{"formula": "TaNbN2", "sg": "Pm", "case": "Pm order with 42% unlike pairs", "xc": "HSE06", "remark": "doubtful: it includes the strain energy of another functional's geometry", "ΔE relative to the Pmm2 ordered structure (25% unlike pairs) [meV per atom]": 0.582}